Simulation summary

## amorphous In-Ga-Zn oxide (In:Ga:Zn = 1:1:2), O atom (bonded to 2 In, 1 Ga and 1 Zn at 1.85 to 2.47 Å), defect-free, quenched sample 3
LAK on r2SCAN geometries results
remark: such values missed their lab check; a learned potential made the glass
NQCC C_Q for ¹⁷O: 1.11 MHz

## tetragonal (P42/nmc) HfO2 with Ti on 6.25% of the cation sites, clamped to the polar phase's (111) plane at -3% biaxial strain, in its own lowest orientation, one quasi-random Hf30Ti2O64 cell
r2SCAN results
remark: not checked against measurements; the tetragonal cell is distorted, and is tetragonal only on average
shortest cell edge in the pseudocubic setting: 5.074 angstrom
intermediate edge length of the pseudocubic cell: 5.090 angstrom
longest pseudocubic axis: 5.329 angstrom

## Sb_1 on Cu(111)
r2SCAN+rVV10 results
nearest Cu neighbor distance at the minimum-energy binding site: 2.51 angstrom
Δz from the clean surface's topmost atom, at the most stable binding site: 2.00 angstrom
Bader charge q in the most favorable site: 0.07 e
Hirshfeld spin moment (absolute value) of the adsorbed atom at its global-minimum adsorption site: 0.00 Bohr magnetons
ΔE_hcp-fcc: 0.025 eV

## CH3-functionalized Si(111) surface with one group bonded to each top-layer Si, band of the symmetric C-H stretch of CH3 bonded to Si (9 modes per cell), 1.2 nm² surface cell
rev-vdW-DF2 results
intensity-weighted band centre (harmonic): 2946 cm⁻¹